{"formula": "tantalum pentoxide (Ta2O5)", "sg": "Pmmn", "case": "(010) plane strained biaxially by +2.25%", "xc": "DFT-PBE", "me* [m_0]": 0.57}
{"formula": "PbSiCTe", "sg": "R3m", "xc": "revTPSS", "remark": "doubtful: the gap is so narrow that the bands may be inverted", "me* [m_0]": 0.29}
{"formula": "ordered W0.5Mo0.5S2", "sg": "P-6m2", "case": "sheared by +5.4% between the [1-100] and [0001] axes", "xc": "DFT (r2SCAN)", "remark": "doubtful", "me* [m_0]": 0.55}
{"formula": "Pb2HfTiO6", "sg": "Pmm2", "xc": "DFT-PBE", "remark": "doubtful", "me* [m_0]": 1.17}
{"formula": "ordered ZnSe0.875Te0.125", "sg": "R3m", "case": "-1.5% [0001] uniaxial strain", "xc": "DFT-PBEsol", "me* [m_0]": 0.09}
{"formula": "La2ScAlO6", "sg": "C2/m", "xc": "DFT (r2SCAN)", "me* [m_0]": 0.90}
{"formula": "ordered In0.25Sc0.75N", "sg": "Pmm2", "case": "(001) plane strained biaxially by +2%", "xc": "DFT (r2SCAN)", "remark": "doubtful", "me* [m_0]": 0.78}
{"formula": "AuGaCl4", "sg": "C2/m", "xc": "DFT (LDA)", "me* [m_0]": 0.39}
{"formula": "CaSnCl4", "sg": "P4/nmm", "case": "P = 2 GPa", "xc": "GLLB-SC", "remark": "doubtful", "me* [m_0]": 0.77}
{"formula": "InGa2AlO6", "sg": "R3", "xc": "DFT-PBEsol", "me* [m_0]": 0.24}
{"formula": "orthorhombic cesium lead bromide", "sg": "Pnma", "case": "+1% [100] uniaxial strain", "xc": "DFT-PBEsol", "remark": "doubtful: the result may have an error that comes from the set-up or the analysis", "me* [m_0]": 0.61}
{"formula": "ordered Mg0.8Zn0.2O", "sg": "R-3m", "xc": "DFT-PBE", "me* [m_0]": 0.36}